First-principles data

single Cl atom adsorbed on clean InP(110) | r2SCAN+rVV10 | d_min(adatom–In) at the lowest-energy adsorption site 2.38 angstrom | elevation above the unadsorbed surface's outermost atom at the energetically lowest site 1.63 angstrom | Bader charge at the lowest-energy site -0.64 e | magnitude of the Hirshfeld atomic spin population N↑ − N↓ of the adatom at the minimum-energy site 0.00 Bohr magnetons